First-principles data

Within HSE06, the rubidium ytterbium beryllium iodide Rb₂YbBeI₆ [Cmc2₁] is found to have a calculated energy gap of 3.50 eV. Within r2SCAN, the barium bismuth antimonide Ba₂BiSb₂ [Immm] is found to have a formation energy per atom of -1.01 eV/atom. the potassium silver gold telluride K₂AgAuTe₂ [P2/m] was studied in r2SCAN+rVV10, where its formation energy per atom equals -0.69 eV/atom. MoTe₄Br [P1̄] was studied in r2SCAN+rVV10 (remark: without LO-TO splitting), where its maximum zone-center phonon frequency (no LO-TO splitting) equals 280 cm^-1.